Compound  System  Functional  Remark  Result
bare CoSi<sub>2</sub>(111) slab whose topmost trilayer is Si–Co–Si  surface Co atom (bonded to 7 Si, and to W of the adsorbate; 0.7 Å below the adsorbate-free surface's top heavy atom) beside intact adsorbed WOCl4, adsorbed at an areal density of 0.91/nm²  RPBE ΔSCF on r2SCAN+rVV10 geometries  its lab check passed, but had no case like this; partly dissociated, with a bond stretched by over 18%; its calibration, in a metal, may not carry over; at best metastable, as a reacted form is lower  BE(Co 2p3/2) relative to the Fermi edge with single-line experimental calibration 778.59 eV
Co(0001) (clean surface)  surface Co atom (bonded to 9 Co, and to N of the adsorbate; 0.2 Å above the adsorbate-free surface's top heavy atom) beside intact adsorbed 1,2,4-triazole, adsorbed at an areal density of 1.19/nm²  RPBE ΔSCF on r2SCAN+rVV10 geometries  its lab check passed, but had no case like this; its calibration, in a metal, may not carry over; about the mean of a spin-split line  BE(Co 2p3/2) relative to the Fermi edge with single-line experimental calibration 778.21 eV
Pt(111) (clean surface)  Co atom (in C6H5CoO; bonded to 6 C, and to 2 Pt of the surface) of the adsorbed product of the step CoCp(CO)2 → Co(C5H5)(CO)* + CO*, adsorbed at an areal density of 0.94/nm²  r2SCAN ΔSCF on r2SCAN+rVV10 geometries  its lab check passed, but had no case like this; not fully relaxed in its magnetic state; its calibration, in a metal, may not carry over; the product may have lower forms; less sure for a transition metal in a compound  BE(Co 2p3/2) relative to the Fermi edge with single-line experimental calibration 778.63 eV
clean monoclinic ZrO<sub>2</sub>(-111) slab  Co atom (bonded to 7 C, and to Zr of the surface) of intact adsorbed CoCp(CO)2, adsorbed at an areal density of 0.75/nm²  PBEsol ΔSCF on r2SCAN+rVV10 geometries  its lab check passed, but had no case like this; its calibration, in a metal, may not carry over; less sure, as electrons probably drifted into a level that the hole pulls down; less sure for a transition metal in a compound  Co 2p3/2 core ionization energy (relative to the vacuum level of the surface with no adsorbate, calibrated using one experimental peak) 785.06 eV
α-cristobalite SiO2(101) with 4.9 single silanols per nm²  Co atom (in a molecule with no bond to the surface; bonded to 5 C and Co; one of 2 alike) of intact adsorbed dicobalt hexacarbonyl tert-butylacetylene, coverage 0.61 per nm²  HSE06 ΔSCF on r2SCAN+rVV10 geometries  its lab check passed, but had no case like this; its calibration, in a metal, may not carry over; less sure for a transition metal in a compound  Co 2p3/2 core ionization energy (relative to the vacuum level of the surface with no adsorbate, calibrated using one experimental peak) 786.32 eV
clean monoclinic HfO<sub>2</sub>(-111) slab  Co atom (in C11H10Co2O5; bonded to 5 C and Co) of the adsorbed product of the step CCTBA → CO* + C11H10Co2O5* (CCTBA dissociates at its Co-C bond), adsorbed at an areal density of 0.76/nm²  r2SCAN ΔSCF on r2SCAN+rVV10 geometries  its lab check passed, but had no case like this; its calibration, in a metal, may not carry over; the product may have lower forms; less sure for a transition metal in a compound  Co 2p3/2 core ionization energy (relative to the vacuum level of the surface with no adsorbate, calibrated using one experimental peak) 786.18 eV